Q: What does DFT (LDA) give for Li2PdBa (space group R-3m) (cell parameters taken from BaPdAg2)?
A: The computed band gap is 0.00 eV.

Task: estimate the HISS result for K3BP2 (space group C2/c).
Answer: computed band gap 2.64 eV